First-principles data

1. a-InGaZnO<sub>4</sub>, O atom (neighbours Ga at 1.84 Å (which has 3 O), Zn at 1.95 Å (5 O), Zn at 1.98 Å (5 O); 2.53 Å from the defect) at an O vacancy (charge 0; the missing O was bonded to 1 In, 1 Ga and 2 Zn; nearest metals Ga at 1.5 Å, Zn at 1.7 Å, In at 2.3 Å, Zn at 2.6 Å and Zn at 3.3 Å): r2SCAN (remark: such values missed their lab check; a learned potential made the glass) C_Q(¹⁷O) -3.73 MHz, η<sub>Q</sub> 0.85